First-principles data

Formula	Space group	Case	Functional	Remark	ΔEf [eV]
TiNbCo5Al	P4/mmm	neutral Nb-on-Ti antisite, 32-atom cell, from the pure elements	MACE-MPA-0 (machine-learned potential)	-	0.93
AlCrFe2	P4/mmm	neutral aluminum-on-chromium antisite defect (AlCr), 32-atom cell, chemical potentials of the pure elements	PET-OMat-S (machine-learned potential)	-	-1.15
AsSiTe2Ti2	-	neutral arsenic-on-titanium antisite defect (AsTi) in a sheet, 24-atom cell, chemical potentials of the pure elements	PBEsol	-	3.49
ordered TaMoS2.5Se1.5	P3m1	neutral selenium vacancy (VSe) (site 2 of 3), 48-atom cell, chemical potentials of the pure elements	r2SCAN+SOC	doubtful: it includes the strain energy of another functional's geometry	3.02
ordered Sc0.625In0.25Al0.125N	P2/m	neutral scandium-on-indium antisite defect (ScIn) (site 2 of 2), 32-atom cell, chemical potentials of the pure elements	HSE06	doubtful: it includes the strain energy of another functional's geometry	-4.76
CaPb2SnTe4	P2/m	neutral Sn-on-Te antisite (next to 1 Ca, 3 Pb and 2 Sn), 32-atom cell, from the pure elements	HSE06	doubtful: it includes the strain energy of another functional's geometry	2.63
CuRh2Zr	P4/mmm	neutral carbon at an interstitial site (C_i), 32-atom cell, chemical potentials of the pure elements	PBEsol	doubtful	-0.66
Al2Cu3Y	P6/mmm	neutral yttrium self-interstitial (Y_i), 54-atom cell, chemical potentials of the pure elements	BLYP	doubtful: it includes the strain energy of another functional's geometry	2.41
NbTi3O8	Pmm2	neutral Nb-on-Ti antisite (site 3 of 3), 24-atom cell, from the pure elements	OFR2	doubtful: it includes the strain energy of another functional's geometry	2.19
ordered Ta0.5Nb0.5O2	I41	neutral oxygen vacancy (VO) (site 2 of 4), 24-atom cell, chemical potentials of the pure elements	SCAN+rVV10	doubtful: it includes the strain energy of another functional's geometry	6.07
AgScSe2	P-421m	neutral scandium vacancy (VSc), 32-atom cell, chemical potentials of the pure elements	HSE06	doubtful: it includes the strain energy of another functional's geometry	7.15
Ca2Pd9Sb4	P-3m1	neutral calcium vacancy (VCa), 45-atom cell, chemical potentials of the pure elements	MACE-MPA-0 (machine-learned potential)	-	2.46
AlCoGa4	I4/mcm	neutral cobalt vacancy (VCo), 24-atom cell, chemical potentials of the pure elements	HSE06	doubtful: it includes the strain energy of another functional's geometry	1.55
ordered Hf0.5Zr0.5AsS	C2	neutral hafnium vacancy (VHf), 30-atom cell, chemical potentials of the pure elements	HSE06	doubtful: it includes the strain energy of another functional's geometry	6.50
Al3NiRh2	P-3m1	neutral rhodium vacancy (VRh), 36-atom cell, chemical potentials of the pure elements	r2SCAN	-	1.73
As2ScTi3	I4mm	neutral scandium vacancy (VSc), 30-atom cell, chemical potentials of the pure elements	OFR2	doubtful: it includes the strain energy of another functional's geometry	3.45
IrYZn4	F-43m	neutral yttrium-on-zinc antisite defect (YZn), 24-atom cell, chemical potentials of the pure elements	TM	doubtful: it includes the strain energy of another functional's geometry	3.40
N8ScZr6	Fm-3m	neutral nitrogen vacancy (VN) (6-fold site), 30-atom cell, chemical potentials of the pure elements	PBEsol	-	4.09
LuB2C	Pbam	neutral Lu vacancy, 32-atom cell, from the pure elements	PBEsol	-	4.43
CNbTa	P3m1	neutral carbon vacancy (VC), 27-atom cell, chemical potentials of the pure elements	PBEsol	-	3.02
ordered SnPtS3.5Te0.5	Cm	neutral sulfur vacancy (VS) (site 5 of 5), 24-atom cell, chemical potentials of the pure elements	PBEsol	-	2.05
Pd3NiSe6	R3	neutral Pd vacancy (site 3 of 3), 30-atom cell, from the pure elements	PBEsol	-	1.31
FePt9Cu2	P4/mmm	neutral Fe-on-Cu antisite, 48-atom cell, from the pure elements	PET-OMat-S (machine-learned potential)	not the ground state	-0.46
AgCu2	Fd-3m	neutral copper vacancy (VCu), 24-atom host supercell, Ag-rich regime	HSE06	doubtful: it includes the strain energy of another functional's geometry	0.68